{"compound": "SrAlBi", "space_group": "Pnma", "method": "r2SCAN+rVV10", "C11 [GPa]": 48.3, "C12 [GPa]": 22.7, "C13 [GPa]": 28.1, "C22 [GPa]": 69.8, "C23 [GPa]": 29.7, "C33 [GPa]": 60.2}
{"compound": "intermetallic Pd3PtAu", "space_group": "P21/c, No. 14", "method": "r2SCAN", "Pt–Pt nearest-neighbor distance [Å]": 2.72, "Pd–Pd nearest-neighbor distance [Å]": 2.73, "shortest Pd–Pt distance [Å]": 2.74, "shortest Pd–Au distance [Å]": 2.78}
{"compound": "lutetium copper arsenide (LuCuAs2)", "space_group": "P4/nmm, No. 129", "method": "r2SCAN", "unscreened plasma frequency [eV]": 5.47, "v_F,rms [×10⁵ m/s]": 10.7, "product of electrical resistivity ρ and carrier mean free path λ [×10⁻¹⁶ Ω m²]": 19.7, "minimum plasma frequency [eV]": 1.36, "ω_p,max [eV]": 6.63, "resistivity–mean free path product along the best axis [×10⁻¹⁶ Ω m²]": 13.6}
{"compound": "C8H8BF2LiN2O4", "space_group": "P21/m, No. 11", "method": "r2SCAN+rVV10", "C44 [GPa]": 9.5, "C55 [GPa]": 9.8, "C66 [GPa]": 10.4, "C15 [GPa]": -1.7, "C25 [GPa]": -0.8, "C35 [GPa]": 0.9}
{"compound": "CoGa2TeO8", "space_group": "Cmmm", "method": "r2SCAN+U", "C44 [GPa]": 104, "C55 [GPa]": 130, "C66 [GPa]": 47.0}
{"compound": "sodium neodymium samarium telluride (Na3Nd2SmTe6)", "space_group": "C2/m, No. 12", "method": "HSE06", "remark": "4f levels left out", "theoretical band gap [eV]": 1.7}
{"compound": "intermetallic VFe5Al2", "space_group": "I4/mmm, No. 139", "method": "r2SCAN", "maximum ρλ over the transport axes [×10⁻¹⁶ Ω m²]": 14.2, "charge-current spin polarization P_j [%]": 48}
{"compound": "sodium nickel chromium sulfide (Na3NiCr2S6)", "space_group": "C2/m, No. 12", "method": "r2SCAN shifted to the HSE06 gap", "long-wavelength index of refraction": 2.93, "electronic part of the relative permittivity (ε_el)": 8.59, "589 nm refractive index": 3.03, "double refraction at long wavelengths": 0.521, "Δn at 589 nm": 0.870, "energy at which direct absorption first reaches 1 per micrometre [eV]": 0.90}
{"compound": "intermetallic Ti2V3Mn", "space_group": "R-3m, No. 166", "method": "r2SCAN", "shortest V–Mn distance [Å]": 2.39, "shortest Ti–V distance [Å]": 2.77}
{"compound": "intermetallic Hf2Mn", "space_group": "P-3m1, No. 164", "method": "r2SCAN", "imaginary part of the interband dielectric function at 3 eV": 15, "imaginary part of the interband dielectric function at 5 eV": 9.9}
{"compound": "TiCuSiAs", "space_group": "P4/nmm, No. 129", "method": "r2SCAN", "g(E_F) [per eV per atom]": 0.24}
{"compound": "intermetallic SrMgNiZn2", "space_group": "Imm2, No. 44", "method": "r2SCAN", "ε_1 at 633 nm": -11, "imaginary relative permittivity (2nk) at 633 nm": 15}